Simulation summary

SiHCl₃ adsorbed on Si-terminated CoSi₂(111) precovered with 9.0 Cl per nm², in-plane cell area 1.12 nm²
functional: rev-vdW-DF2
remark: the surface itself rearranges; may include a further rebuilding of the surface
Cl-Si bond length of the adsorbed species: 2.04 Å
Si-H bond length of the adsorbed species: 1.48 Å

SiCl₄ adsorbed on Si-terminated IrSi(011) (axes b < a < c)
functional: rev-vdW-DF2
Cl-Si bond length of the adsorbed species: 2.04 Å